Calculated properties

When CoAl on a BP(110) substrate is calculated with DFT-r2SCAN, the interface energy is 2.13 J/m².

When amorphous Y0.6Al0.4O1.5 on 4H-SiC is calculated with dielectric-dependent PBE0 (remark: a learned potential made the glass), the theoretical insulator gap is 6.21 eV.

We ran r2SCAN+rVV10 with HSE06 band edges on Ag(111) on top of LaOBr(001) and found that its electron barrier is 1.32 eV.

When P4/mmm Sr$_2$Nb$_5$O$_9$(001) on a P$\bar{4}$m2 AlGaAs$_2$(100) [zincblende (110)] substrate is calculated with r2SCAN+rVV10 (remark: this method failed a lab check: work of separation), the work of separation is 0.893 J/m².

We ran r2SCAN+rVV10 on P4/mmm NbIr(110) on a Fm$\bar{3}$m Ir$_2$P(100) substrate and found that its work of separation is 7.88 J/m², its shortest distance across is 2.64 Å and its contact potential is -0.435 eV.

When R-3 BaSnF6(01-12) on Fd-3m Si(100), fit 3 is calculated with r2SCAN+rVV10, the work of separation is 0.611 J/m², the shortest distance across is 1.80 Å and the interface dipole is -1.03 eV.

When Fd$\bar{3}$m TiW(110) [bcc (110)] on a F$\bar{4}$3m ScNiBi(110) substrate is calculated with r2SCAN+rVV10, the shortest distance across is 2.55 Å and the interface dipole is 0.967 eV.

We ran r2SCAN+rVV10 on monolayer GeS on Cu(110) (remark: the sheet didn't stay whole) and found that its unrelaxed work of separation is 2.44 J/m², its spacing is 1.47 Å, its work function of the contact is 4.46 eV and its change of vacuum level on adding the sheet is -0.0763 eV.

We ran r2SCAN+rVV10 with HSE06 band edges on R$\bar{3}$m KSmS$_2$(10$\bar{1}$4) with a Fm$\bar{3}$m PbS(100) overlayer (remark: 4f levels left out) and found that its valence offset (film less substrate) is 1.47 eV and its conduction offset (film less substrate) is -1.18 eV.

We ran DFT-r2SCAN on a CdCo electrode on a-ZrO$_2$ (remark: a learned potential made the glass; this method failed a lab check: effective work function on HfO₂) and found that its effective work function is 3.88 eV.

When the interface of PbSnO$_3$ with SrHf$_{0.75}$Sn$_{0.25}$O$_3$ grown on Ba$_{0.5}$Pb$_{0.5}$SnO$_3$(001) is calculated with a dielectric-dependent hybrid with spin–orbit coupling (remark: this method failed a lab check: barrier for electrons), the electron barrier from the first layer into the second is 2.49 eV.

When P-4m2 CdZnTe2(100) [zincblende (110)] on P-6c2 BaTiSi3O9(0001) is calculated with r2SCAN+rVV10, the work of separation is 0.814 J/m², the shortest distance across is 1.86 Å and the interface dipole is -0.264 eV.

When Pmmn Ag$_3$Sn(100) on a Fd$\bar{3}$m MgRh$_2$O$_4$(111) substrate is calculated with r2SCAN+rVV10 (remark: this method failed a lab check: work of separation), the work of separation is 2.08 J/m².

We ran r2SCAN+rVV10 on P6$_3$/mmc Cr$_2$AlC(0001) on a Fm$\bar{3}$m ZrN(100) substrate and found that its work of separation is 2.91 J/m², its shortest distance across is 2.11 Å and its contact potential is 2.51 eV.

When the interface of SrHf$_{0.5}$Ti$_{0.5}$O$_3$ with LaScO$_3$ grown on SrHf$_{0.5}$Ti$_{0.5}$O$_3$(001) is calculated with a dielectric-dependent hybrid with spin–orbit coupling, the hole barrier from the first layer into the second is -0.192 eV, the theoretical first layer's gap is 4.73 eV and the theoretical second layer's gap is 6.20 eV.

We ran HSE06 with spin–orbit coupling on Si0.46875Ge0.53125/Si0.59375Ge0.40625 on Si0.46875Ge0.53125(001) and found that its electron barrier from the first layer into the second is -0.128 eV, its hole barrier from the first layer into the second is 0.0752 eV, its theoretical first layer's gap is 0.964 eV and its theoretical second layer's gap is 0.911 eV.